r2SCAN+rVV10//rev-vdW-DF2 gives the reaction Mo(C6H6)2* → Mo(cyclo[CCHCHCHCHCH])(C6H6)* + H* on Mo(111) (remark: the same calculation in rev-vdW-DF2 missed its lab check) an intrinsic activation energy of the surface step, from the adsorbed reactant of 0.61 eV and a saddle-point energy with respect to the gaseous reactant of -1.15 eV.
CCSD(T)//PBE0-D3(BJ) predicts that the gas-phase reaction MoCp2H2 + NH3 → MoCpH2(NH2) + CpH (remark: not checked against measurements; a ground state's spin is unsure) has a molar enthalpy of reaction, Δ_rH_m, at 298 K of 228.6 kJ mol⁻¹.